## ordered AlAs0.5Sb0.5 (Cm, #8), neutral V_Al defect (next to 1 Al, 2 As and 4 Sb), pure-element reservoirs, 32-atom supercell
r²SCAN results
remark: doubtful: it includes the strain energy of another functional's geometry
energy of formation: 0.47 eV

## Ta2LuLaN4O2 (Fmm2, #42)
MACE-MPA-0 (machine-learned potential) results
volume: 12.8 Å³/atom

## Zn4Si3GeO12 (Cm)
r²SCAN results
remark: doubtful
hole effective mass (harmonic mean over directions): 4.806 m0

## Al3Ga4P7 (Imm2, #44)
r²SCAN results
lattice parameter a: 3.865 Å
unit cell dimension b: 27.05 Å
c lattice constant: 5.461 Å

## Ga2Ni2Sr (I4/mmm, #139)
HSE results
electronic density of states near the Fermi level (within about 0.2 eV): 0.556 states/eV per atom

## MgCd3Se3Te (P3m1), (11-20) surface, 8.7 Å film
r²SCAN results
IP: 5.92 eV

## Pd3Se4 (I41/amd, #141), Te_Se defect, 1/16 substitution
r2SCAN+SOC results
remark: doubtful: it includes the strain energy of another functional's geometry
substitution energy: 0.08 eV

## GaInAg2Se2Te2 (C2, #5), (100) surface, 6.2 Å slab
HSE results
remark: doubtful: the cells may differ in a second way, such as a distortion that only some of them made, so their differences needn't come from the stated change
IP: 5.80 eV